- CaOsBH (P4/nmm): DFT-r2SCAN excess of the states just below the Fermi level over those just above -6 %, density of states on the side that has fewer 0.29 per eV per atom
- V₂Ni₇Ge (No. 12): DFT-r2SCAN excess of the states just below the Fermi level over those just above -7 %, density of states on the side that has fewer 0.58 per eV per atom